Calculated properties

Calculations on the (100) surface plane of FeCoGa (I4mm) (7.1 Å film) with MACE-MPA-0 (machine-learned potential) yield an E_surf of 1.99 J/m2.
Calculations on the (001) surface plane of PdAg₂ (Pnma) (18.1 Å film) with optB88-vdW yield a work function φ of 4.86 eV.
With MACE-MPA-0 (machine-learned potential), we obtain for CoCu3In6 (P3m1) an atomic volume of 19.4 A^3/atom.
Calculations on CoAl₃ (P6₃/mmc) with BEEF-vdW (remark: without LO-TO splitting) yield a highest-frequency Γ mode without LO–TO splitting of 392 cm⁻¹.
With DFT-LDA, we obtain for a neutral As monovacancy (V_As) in BeSnPAs (Cc) (32-atom cell) a calculated largest energy gap near the Fermi level of 0.385 eV and a calculated energy gap between occupied and unoccupied states of 0.000 eV.
Calculations on Fr₄Na₃AgS₄ (C2/m) with HSE (remark: doubtful: it includes the strain energy of another functional's geometry) yield a ΔE_mix vs. Cmcm FrAgS and Cmcm FrNaS of -2.151 meV per atom.
With PBEsol0, we obtain for a neutral Zn monovacancy (V_Zn) in MgZnSeTe (R3m) (28-atom cell) (remark: doubtful) a total spin moment m_s of the cell of 2 Bohr magnetons.
With HSE, we obtain for a film with its surfaces parallel to the (101̄0) planes of Sc₃As₂S (about 10 Å thick ({211} on the underlying cubic axes)) a work function φ of 3.90 eV.
Calculations on substitutional I on the Se site (I_Se) (6-fold site) in Bi₃Se₄ (R3̄m) (1 in 16) with r²SCAN+D3(BJ) yield a D(E) averaged from about 0.4 eV below to about 0.4 eV above E_F of 0.411 states/eV per atom.
Calculations on the (100) surface plane of YZrAs (P4/nmm) (4.1 Å film) with vdW-DF-cx (remark: doubtful: it includes the strain energy of another functional's geometry) yield an E_surf of 1.63 J/m2.
Calculations on substitutional Ga on the Zn site (Ga_Zn) in La₂ZnN₂ (I4/mmm) (1 in 5) with HSE yield a D(E) averaged from about 0.4 eV below to about 0.4 eV above E_F of 0.183 states/eV per atom.
Calculations on the (001) surface plane of Sr₂Ga₃ (Cmcm) (6.5 Å film) with DFT-LDA (remark: doubtful: it includes the strain energy of another functional's geometry) yield an E_surf of 0.96 J/m2.